When pyrite PtP₂ is calculated with r²SCAN, the calculated minimum direct band gap is 1.756 eV.